Computed values

## trigonal TaGe2 (space group P3212, trigonal)
BLYP results
density of states within about 0.4 eV of the Fermi energy: 0.320 states/eV per atom

## cubic La7In (space group Fm-3m, cubic)
DFT-PBEsol results
density of states within about 0.4 eV of the Fermi energy: 1.371 states/eV per atom

## trigonal ZrNb3CN3 (space group P3m1, trigonal), point defect P_N (site 1 of 3), 1 in 12
optB88-vdW results
density of states within about 0.4 eV of the Fermi energy: 0.397 states/eV per atom

## BaCa2LaAg4 (space group R-3m), K substituting for Ba, 1 in 4
DFT (r2SCAN) results
density of states within about 0.4 eV of the Fermi energy: 0.670 states/eV per atom

## trigonal NbW3S5Se3 (space group P3m1, trigonal)
DFT (LDA) results
density of states within about 0.4 eV of the Fermi energy: 0.209 states/eV per atom

## RuWO5 (space group Pmma), N substituting for O (next to 2 Ru), 1 in 20
DFT (r2SCAN) results
remark: doubtful: the average over energy may be far from the value at the Fermi level itself, and can even change the other way
density of states within about 0.4 eV of the Fermi energy: 0.192 states/eV per atom

## monoclinic PtPd8Zn2 (space group C2/m, monoclinic)
DFT (LDA) results
density of states within about 0.4 eV of the Fermi energy: 1.003 states/eV per atom

## orthorhombic CdPtRh2O6 (space group Cmmm, orthorhombic)
hybrid DFT (HSE06) results
density of states within about 0.4 eV of the Fermi energy: 0.380 states/eV per atom

## A15 Mo3Al
OFR2 results
density of states within about 0.4 eV of the Fermi energy: 0.458 states/eV per atom

## orthorhombic Hf3InN (space group Cmcm, orthorhombic), point defect Va_Hf[0] (14-fold site), 30-atom cell
DFT-PBEsol results
density of states within about 0.4 eV of the Fermi energy: 0.533 states/eV per atom

## trigonal Cu3Ru3Ir2 (space group P-3m1, trigonal)
OFR2 results
density of states within about 0.4 eV of the Fermi energy: 0.843 states/eV per atom

## Mg3Ir2RhIn3 (space group P-62m)
TM results
density of states within about 0.4 eV of the Fermi energy: 0.411 states/eV per atom